DFT results

r2SCAN+rVV10 predicts that Al3CuNi (P2/m) (partner: Al(111)) has a Wad on Al(111) (r²SCAN+rVV10) of 2.12 J/m2, a r2SCAN+rVV10 wetting ratio with Al(111) of 0.97 and an interfacial energy γ with the aluminum (111) surface calculated using r2SCAN+rVV10 of 0.69 J/m2.